Calculated properties

[RPBE] Ni substituting for Cu at the (211) twin boundary in θ-CuAl2, one solute atom per 0.74 nm² (remark: not checked against measurements): E_seg,min (from a substitutional site in bulk CuAl₂, negative if bound) = -0.16 eV
[r2SCAN+rVV10] Ru substituting for Cu at the coincidence interface of Al-terminated θ-CuAl2(001) with two sheets of graphene, one solute atom per 1.08 nm², matched at 3:20 surface cells, rotated by 15°, graphene strained by 3.5% and -0.4% (remark: not checked against measurements; an idealized interface, with no sites tried inside the graphene): E_seg,min (from a substitutional site in bulk CuAl₂, negative if bound) = -0.21 eV
[r²SCAN] Si-substituted Al site at the metastable Al-terminal θ-CuAl₂(001)–N-terminal WC-type TaN(0001) coincidence-lattice interface, substitutional at the most loosely packed Al site, 1.08 nm² per solute, 3:15 supercell matching, rotation 15°, in-plane strain in TaN of 0.1% and -3.7% (remark: not checked against measurements; an idealized interface, with no sites tried inside the TaN; the clean interface may be only metastable; a lower structure may exist): solute binding energy relative to a substitutional site in bulk CuAl₂, negative if bound = 0.01 eV